crystal & functional & result \\
\hline
S-decorated Σ9(221) GB of Cu (interstitial position 3) & r2SCAN (CP2K, on a learned potential's structure) & RA product 0.7686 fΩ m² \\
(10$\bar{1}$4) ruthenium grain boundary in its second structural form & r2SCAN (VASP, on a learned potential's structure, mesh ang: 32) & interfacial energy of the grain boundary 1.91 J/m2 \\
oxygen chemisorbed on a one-atom-thick osmium overlayer on the (111) face of silver at -3 percent strain & the mean of r2SCAN and BEEF-vdW & ΔE$_{ads}$(O, θ = 1/4 ML) -3.49 eV; differential O chemisorption energy (1/4 → 1/2 ML) -3.18 eV; adsorption energy of oxygen on increasing the coverage from 1/2 to 1 ML -2.04 eV; adsorption-induced work-function shift ΔΦ at θ = 1/4 ML -0.27 eV; wavenumber of the perpendicular mode of adsorbed O at 1/4 ML 373 cm⁻¹; E(swapped) − E(unswapped) for the top two layers under oxygen 1.2 eV atom⁻¹ \\
In substituting for Si in plane 5 (site 4, 4 Si neighbors) at the a-Ti$_{0.33}$Si$_{0.67}$/Si interface, sample 4 & r2SCAN (VASP, relaxed) & segregation energy E$_{seg}$ from the bulk -0.183 eV; electron Schottky barrier shift Δφ$_{Bn}$ 0.772 eV; dopant-induced volume change ΔV 6.76 Å3 \\
C migration along the O–Si⁴⁺–O path in a-SiO$_{2}$ containing an oxygen vacancy under +5.0% strain (around site 63, Si–O–Si angles 127° and 147°) & PET-MAD (a learned potential) & ΔE of the hop -1.84 eV; migration barrier height ΔE$_{m}$ 1.35 eV \\
oxidative addition of the H$_{3}$Si–F bond to AlF & CCSD(T) at the basis limit & E(separated reactants) − E(complex) 12.02 kJ/mol; ΔE‡ for insertion 73.31 kJ/mol; product energy relative to separated reactants -115.59 kJ/mol \\
oxygen on a monolayer of Al on Cu on Re(0001) & HSE06 (our DFT code) & ΔE$_{ads}$(O, θ = 1/4 ML) -4.29 eV; differential O chemisorption energy (1/4 → 1/2 ML) -4.21 eV; adsorption energy of oxygen on increasing the coverage from 1/2 to 1 ML -5.12 eV; adsorption-induced work-function shift ΔΦ at θ = 1/4 ML 0.51 eV \\
oxygen on a monolayer of Pt on Ir on Pt(111) at +1% strain & BEEF-vdW (Quantum ESPRESSO) & ΔE$_{ads}$(O, θ = 1/4 ML) -1.02 eV; differential O chemisorption energy (1/4 → 1/2 ML) -0.63 eV; adsorption-induced work-function shift ΔΦ at θ = 1/4 ML 0.50 eV; wavenumber of the perpendicular mode of adsorbed O at 1/4 ML 390 cm⁻¹ \\